4H-SiC [P63mc], Cu on Si's site, 4H polytype, charge 0, spin 3/2, on the hexagonal site of Si, about C3v symmetry, nucleus: C with 3 Si at 1.86 Å and 1 Cu at 2.02 Å, 2.02 Å from the atom with the most spin / HSE06 hybrid DFT / isotropic ¹³C hyperfine coupling constant: 22.8 MHz / dipolar ¹³C hyperfine coupling constant T (A∥ = a_iso + 2T): 11.4 MHz / Voronoi spin population of the atom: 0.399 electrons / s-orbital spin population in the atom's PAW sphere: 0.017 electrons / p-projected spin magnetization within the atom's PAW sphere: 0.212 electrons
cubic diamond (C), V_{C}–V_{C} center, charge 0, spin 1, about C2 symmetry, nucleus: C with 4 C at 1.54 to 1.56 Å, 4.4 Å from the atom with the most spin, mean of 2 alike / PBEsol on HSE06 geometries (remark: the ground state is unsure; may be spin-contaminated) / isotropic ¹³C hyperfine coupling constant: 3.90 MHz / dipolar ¹³C hyperfine coupling constant T (A∥ = a_iso + 2T): 0.48 MHz / Voronoi spin population of the atom: 0.008 electrons
beta-Si₃N₄, C_{N}–C_{Si} center, charge 0, spin 1/2, on the N site with 3 Si at a mean 1.73 Å, about Cs symmetry, nucleus: C with 1 C at 1.55 Å and 2 Si at 1.86 Å, part of the defect and with the most spin / PBEsol on HSE06 geometries / isotropic ¹³C hyperfine coupling constant: 63.9 MHz / dipolar ¹³C hyperfine coupling constant T (A∥ = a_iso + 2T): 63.7 MHz / Voronoi spin population of the atom: 0.677 electrons
diamond cubic Si [Fd-3m], C on Si's site next to Zn on Si's site, charge 0, spin 1, about C3v symmetry, nucleus: C with 3 Si at 1.95 Å and 1 Zn at 2.08 Å, part of the defect, 4.04 Å from the atom with the most spin / PBEsol on HSE06 geometries / isotropic ¹³C hyperfine coupling constant: -1.61 MHz / dipolar ¹³C hyperfine coupling constant T (A∥ = a_iso + 2T): -0.66 MHz / Voronoi spin population of the atom: 0.019 electrons